Compound  Case  Method  Remark  Quadrupole coupling C_Q of ⁷¹Ga [MHz]  Field-gradient asymmetry η
a-In-Ga-O (cation ratio In:Ga = 1:2)  Ga atom (bonded to 4 O; 3.73 Å from the defect) at interstitial H (charge +1; as a hydroxyl; nearest metals Ga at 2.5 Å, Ga at 2.6 Å, In at 2.7 Å, Ga at 2.7 Å and In at 2.9 Å)  r2SCAN  such values missed their lab check; a learned potential made the glass; includes a lasting rearrangement of the glass  19.6  0.32